Simulation summary

With r2SCAN+rVV10, we obtain for the reaction MoCl5 → MoCl4* + Cl* at a full inhibitor layer of ethanethiol (bound by EtSH → C2H5S* + ½ H2; 5.9 per nm²), less one molecule per cell, on bare molybdenum(110) (1.54 nm² supercell) (remark: an unconfirmed saddle; the inhibitors move aside, over an unknown barrier) a q_B(reacting Cl, TS) from Bader charge analysis of -0.64 e.